First-principles data

r2SCAN+rVV10 run on amorphous SiO2 film surface carrying 4.1 fluorine atoms per nm², top Si atom (originally bonded to 3 O and 1 F) carrying 1 Br (the surface has 1 F fewer), 1.45 nm² surface cell (remark: one patch of a glass that a learned potential made) finished: atoms-in-molecules (AIM) Bader charge of Si = 3.25 e, outward movement of the Si atom = 0.02 Å, shortest silicon–surface bond length = 1.61 Å, number of remaining Si–surface bonds = 3
ωB97M-V//r2SCAN+rVV10 run on crystalline In2O3 (Ia-3), etch reaction 1/2 In2O3(s) + 3 Htfac(g) → In(tfac)3(g) + 1.5 H2O(g) (tfac = trifluoroacetylacetonate) (remark: only r2SCAN+rVV10 has a lab check's verdict) finished: overall reaction energy, normalised to the number of atoms removed = -0.17 eV
r²SCAN run on Ga,Nb co-doped antipolar orthorhombic Pbca ZrO2 with 12.5% Ga and 12.5% Nb on the cation sites, fully relaxed, single Zr24Ga4Nb4O64 SQS (remark: not checked against measurements) finished: shortest cell edge in the pseudocubic setting = 4.992 Å, intermediate pseudocubic lattice parameter = 5.059 Å, largest of the three pseudocubic cell lengths = 5.213 Å
HSE06 run on A-La2O3, defect pair of a vacant O site and N replacing O, lowest formation energy configuration for each q (remark: not checked against measurements) finished: algebraically smallest eigenvalue of Pij, the elastic dipole tensor, in the +1 charge state with EF at the valence-band edge (positive if the crystal expands) = 0.7 eV, middle of the three eigenvalues of the elastic dipole P, charge state q = +1, Fermi level pinned at the VBM, P > 0 for expansion = 2.3 eV, highest principal component of the elastic dipole tensor, P_max (charge state +1, Fermi level at the valence band maximum, positive for expansion of the host) = 3.9 eV
HSE06 run on cubic BAs (F-43m), vacant B site, spin state with total moment 3 μB for defect charge 0 and 2 μB for defect charge -1 (remark: the spin is unsure; from an extrapolated curve; such barriers missed their lab check, and real ones can be far lower) finished: classical electron capture barrier at charge 0 from the configuration coordinate diagram = 2.01 eV, classical hole capture barrier at charge -1 from the configuration coordinate diagram = 0.58 eV
LAK on r2SCAN geometries run on 3C-SiC (space group F-43m) with 0.926% of the C atoms replaced by Ga (4.5×10²⁰ cm⁻³), periodic dopants in the neutral charge state, lattice vectors of the r2SCAN-relaxed undoped host, spin-orbit effects omitted (remark: not checked against measurements) finished: change in energy with doping of the lowest level split from the top of the valence band, for majority spin = -0.076 eV, spectral weight of the lowest component of the split valence band maximum in the majority-spin channel = 86 %, energy shift on doping of the second-lowest component of the split valence band maximum in the majority-spin channel = 0.841 eV, majority-spin spectral weight of the second-lowest VBM sublevel = 11 %
harmonic transition-state theory on r2SCAN+rVV10//rev-vdW-DF2 run on reaction step c-C5H5* → CHCHCHCHCH* over Ru(10-11) (remark: the same calculation in rev-vdW-DF2 missed its lab check on barriers) finished: log10 k_fwd (s⁻¹) at 200 °C = 7.2, log10 k_fwd (s⁻¹) at 300 °C = 8.2, log10 k_fwd (s⁻¹) at 400 °C = 8.9, log10(k_rev/s⁻¹) at 300 °C = 5.8
LDA on PBEsol geometries run on CoSi (P213), randomly placed interstitial C atoms, 3.1 per 100 lattice sites (remark: the interstitials may not be on their most stable site) finished: density of states at the Fermi level = 0.28 states/(eV atom)
a collision-limit estimate on PBE0-D3(BJ) with Lindemann falloff run on gas-phase reaction MoOCl2 → MoCl2 + O (remark: not checked against measurements) finished: decadic logarithm of the maximum rate coefficient in s⁻¹ at 300 °C in 100 Pa of N2 = -42.4
transition-state theory on rev-vdW-DF2//r2SCAN+rVV10 run on bare W(110), reaction Hf(OtBu)4 → C16H35HfO4* + H* (by C-H scission; Hf(OtBu)4 = tetrakis(tert-butoxo)hafnium) at a full inhibitor layer of ethanol (bound by EtOH → C2H5O* + ½ H2; 6.7 per nm²), less one molecule per cell,, 1.48 nm² cell, gas at 10 Pa (remark: not checked against measurements; an unconfirmed saddle; the inhibitors move aside, over an unknown barrier; the reference layer relaxed to a lower form; with estimated vibrations) finished: Arrhenius Ea of the reaction from the adsorbed state at 250 °C = 2.01 eV, log10 of the surface reaction rate constant relative to the adsorbed state, k in s⁻¹, T = 250 °C = -9.6, common logarithm of the rate coefficient for the reverse process (per second) at 250 °C = 6.5, log10 of the reaction probability per surface collision at 250 °C = -23.9
scalar-relativistic LDA run on isolated neutral Y–I atom pair, b = 0 trajectory on the lowest electronic state found, as a function of relative translational energy (remark: not checked against measurements) finished: classical turning point at 1 eV = 2.037 Å, classical turning point at 3 eV = 1.967 Å, classical turning point at 10 eV = 1.806 Å, classical turning point at 30 eV = 1.574 Å, classical turning point at 100 eV = 1.251 Å, classical turning point at 300 eV = 0.961 Å
HSE06 run on CrB4 (Immm), r2SCAN structure, axes a < b < c (remark: the lattice has imaginary phonons at 295 K in one or more functionals) finished: ballistic conductance per unit area across the (111) plane = 0.119 ×10¹⁵ S/m²
harmonic transition-state theory on rev-vdW-DF2 run on cleavage of hydrogen from surface-bound AlH(CH3)2I, with Al(CH3)2I and H both staying adsorbed, on Al3Ti(110) terminated by aluminum (remark: this method missed its lab check on barriers; a bond is so stretched that an adsorbate may be little more than its pieces) finished: log10 k_fwd (s⁻¹) at 200 °C = 11.2, log10 k_fwd (s⁻¹) at 300 °C = 11.4, log10 k_fwd (s⁻¹) at 400 °C = 11.5
HSE06 run on Re on W's site beside a vacancy of Se in free-standing monolayer 2H-WSe2 (remark: a hybrid suits the metal reservoir poorly; not checked against measurements) finished: formation energy when neutral (from hcp Re, bcc W and solid Se) = 3.64 eV
PBE0-D3(BJ)/SMD//B3LYP-D4 with no outer waters run on aqueous conversion of [Mn(NH3)4(H2O)2]²⁺ (octahedral, sextet) to [Mn(NH3)4(H2O)]²⁺ (trigonal bipyramidal, sextet), water gained or lost referenced to the liquid (remark: not checked against measurements) finished: ΔG⦵ at 25 °C = -0.5 kJ mol⁻¹
HSE06-D3(BJ) on r2SCAN+rVV10 geometries run on lone O2 molecule on substrate-free graphene with a C6 ring vacancy whose 6 perimeter carbon sites are occupied by oxygen, in its physisorption well on the way in finished: total spin moment Ms = 2 μ_B
PBEsol run on MoCoB (Pnma), r2SCAN structure, axes b < a < c finished: ρ₀λ product along a (constant mean free path approximation) = 38.2 ×10⁻¹⁶ Ω m², ρλ along the b axis at constant λ = 25.7 ×10⁻¹⁶ Ω m², c-axis ρ₀λ figure of merit in the constant-mean-free-path approximation = 42.1 ×10⁻¹⁶ Ω m², resistivity-mean free path product ρλ in the constant-λ approximation (from the orientationally averaged conductivity) = 33.7 ×10⁻¹⁶ Ω m²
r²SCAN run on (41-51) twin boundary of MoP in its WC-type structure (remark: not checked against measurements) finished: ideal fracture energy referenced to plain, relaxed crystal surfaces = 2.97 J m-2, bulk cleavage energy on the grain boundary planes = 4.89 J m-2
rev-vdW-DF2 run on reaction CoO(Cp)* → CoO* + (Cp)* on Co(0001) (remark: this method puts whole depositions too far uphill) finished: energy change of the surface reaction, each species adsorbed on its own = 0.41 eV
r2SCAN + transition-state theory run on amorphous indium gallium zinc oxide (In:Ga:Zn = 1:1:2 in atomic ratio) with interstitial hydrogen, 162-atom model no. 8 (remark: a learned potential made the glass; not checked against measurements) finished: ratio of proton to deuteron diffusion coefficients at 100 °C = 1.5, ratio of proton to deuteron diffusion coefficients at 200 °C = 1.4, ratio of proton to deuteron diffusion coefficients at 300 °C = 1.3, ratio of proton to deuteron diffusion coefficients at 400 °C = 1.3
rev-vdW-DF2 run on reaction cyclo[C(CH2CH3)CH2CH2CHCH]* → EtCpH* + H* on Ni/Si-terminated NiSi(010) (axes b < a < c), EtCpH: 1-ethylcyclopentadiene finished: dTS(C-H), breaking bond = 1.46 Å, TS imaginary mode frequency with a frozen slab (absolute value) = 792 cm-1, net QTAIM charge on the adsorbate in the transition state = -1.26 e, ZPVE correction to the forward barrier height = -0.14 eV
harmonic transition-state theory on r2SCAN+rVV10//rev-vdW-DF2 run on the reaction Mo(CH2CHCH2)Cp(CO)2* → Mo(CH2CHCH2)(CO)2* + (Cp)* on Mo(110) precovered with 4.6 H per nm², 1.75 nm² cell (remark: the same calculation in rev-vdW-DF2 missed its lab check on clean surfaces' barriers; a bond is so stretched that an adsorbate may be little more than its pieces; an adsorbed state may be short-lived; may be too fast, as any rise to the separated fragments isn't counted; DFT didn't follow the whole path) finished: log10 k_fwd (s⁻¹) at 200 °C = -7.6, log10 k_fwd (s⁻¹) at 300 °C = -4.0, log10 k_fwd (s⁻¹) at 400 °C = -1.4
r2SCAN+rVV10 run on one Cu atom on free-standing nanoporous graphene with a pore made by removing one carbon hexagon, its 6 rim atoms replaced by O, at the relaxed adatom position finished: Bader charge of Cu = 0.09 e, m_Hirshfeld(Cu) = 0.77 μ_B, total magnetization = 1 μ_B, shortest Cu-C distance = 2.12 Å
r2SCAN-D4//ωB97X-D3(BJ) run on DEA reaction of an isolated Bi(SiH3) molecule yielding Bi⁻ and neutral SiH3 (remark: not checked against measurements) finished: 0 K thermochemical limit for the reaction = 0.82 eV
RPBE ΔSCF on r2SCAN+rVV10 geometries run on clean Al(111) surface, Mo atom (in Cl3MoO; bonded to O and 3 Cl, and to 3 Al of the surface) of the adsorbed product of the step MoOCl4 → MoOCl3* + Cl*, coverage = 0.91/nm2 (remark: not checked against measurements; the product may have lower forms; less sure for a transition metal in a compound) finished: Mo 3d5/2 binding energy shift vs. gaseous MoOCl4 (reference Mo bonded to O and 4 Cl) after adding the work function of the surface without the adsorbate = -6.92 eV
r²SCAN run on non-crystalline In–Ga–Zn oxide with [In]:[Ga]:[Zn] = 1:4:1, O atom (neighbours Ga at 1.82 Å (which has 4 O), Ga at 1.85 Å (4 O), Zn at 2.05 Å (5 O); 2.32 Å from the defect) at interstitial H (charge 0; as H on metal; nearest metals Zn at 1.7 Å, Ga at 2.1 Å, Ga at 2.6 Å, Ga at 2.7 Å and Ga at 3.1 Å) (remark: a learned potential made the glass; this form is never the stable one in HSE06) finished: oxygen-17 isotropic hyperfine coupling (HFC) = -40.8 MHz, oxygen-17 principal hyperfine parameter A of smallest magnitude = -24.8 MHz, principal ¹⁷O HFCC (middle in magnitude) = -24.9 MHz, oxygen-17 principal hyperfine parameter A of largest magnitude = -72.9 MHz
RPBE ΔSCF on r2SCAN+rVV10 geometries run on bare RuAl(110), O atom (in C2H5O; bonded to C, and to Al and Ru of the surface) of reacted Si(OEt)4 (split into C6H15O3Si (on Al and Ru) and C2H5O (on Al and Ru)), coverage 1.00 per nm² (remark: not checked against measurements; other products may be lower) finished: core-level O 1s binding-energy shift (relative to O bonded to C and Si in gaseous Si(OEt)4, after adding the adsorbate-free surface's work function) = -1.70 eV
HSE06 on r2SCAN geometries run on non-crystalline In–Ga–Zn oxide with [In]:[Ga]:[Zn] = 5:1:6, Zn atom (bonded to 4 O at 1.92 to 2.02 Å), melt-quench model no. 2, without defects (remark: such values missed their lab check; a learned potential made the glass) finished: zinc-67 quadrupolar coupling C_Q = -15.9 MHz
CCSD(T)//PBE0-D3(BJ) run on gas-phase reaction In(NEtMe)3 + NH3 → In(NH2)(NEtMe)2 + HNEtMe (remark: not checked against measurements) finished: ΔH_rxn at 298 K = -0.8 kJ mol⁻¹
r2SCAN-D4//ωB97X-D3(BJ) run on gas-phase dissociative ionization e⁻ + SbH2(vinyl) → SbH2⁺ + C2H3 + 2 e⁻ (remark: not checked against measurements) finished: 0 K thermochemical limit for the reaction = 11.38 eV
DD-PBE0 run on F_O in amorphous In-Ga-Zn-O (In:Ga:Zn = 2:1:2), O site coordinated by one Ga (1.94 Å), two Zn (1.98, 1.99 Å) and one In (2.22 Å) in the pristine host, Fermi level at CBM, relative to ½F2 and ½O2 (remark: a learned potential made the glass; not checked against measurements; one site in one model) finished: E_form, charge state +1 = -0.33 eV, E_form, charge state -1 = 1.24 eV
r2SCAN+rVV10//rev-vdW-DF2 run on sublimation 1/3 Al3(OMe)3Cl6(s) → AlCCl2H3O(g), P21/c molecular crystal with 4 formula units in the primitive unit cell (remark: the same calculation in rev-vdW-DF2 missed its lab check on differences between like compounds) finished: magnitude of the static lattice energy (vibrations neglected) = 212.8 kJ mol⁻¹, ΔH_subl at T = 298 K = 206.4 kJ mol⁻¹